Computed values

1. oxygen vacancy with 2 incorporated hydrogen atoms near the interface of amorphous ZrO₂ on amorphous Al₂O₃, d_int = 0.1 Å (in a-Al₂O₃, from interface #1): TASK (remark: one site in one model; the passivant doesn't stay bonded at the defect; the defect moves or rebonds away from this site; a nearby site is lower; a lower state of another sort isn't counted; its depth differs with its charge; the same calculation in HSE06 missed its lab check) thermodynamic charge-state transition energy (+4/+2) measured from the valence band top of amorphous ZrO₂ 3.01 eV